Calculated properties

| Formula | System | Method | Remark | Energy of the initial state relative to the neutral dangling bond alone, H2 in the gas and an electron at the conduction edge of Si0.5Ge0.5 [eV] | Energy of the transition state relative to the neutral dangling bond alone, H2 in the gas and an electron at the conduction edge of Si0.5Ge0.5 [eV] | Energy of the final state relative to the neutral dangling bond alone, H2 in the gas and an electron at the conduction edge of Si0.5Ge0.5 [eV] |
|---|---|---|---|---|---|---|
| Si dangling bond (backed by one Ge, one O and one Si) near the interface of HfO2/SiO2 on Si0.5Ge0.5(001) strained to Si | 0.4 Å into the Si0.5Ge0.5 from interface 4, the lower (001) face of Si0.5Ge0.5 against SiO2, total charge -1, reaction: Si-H + H in a bond of the channel → bare Si + H2 | HISS | one path at one site in one model; the bonds that change differ from those named; the same calculation in HSE06 missed its lab check | -1.08 | 0.68 | -0.05 |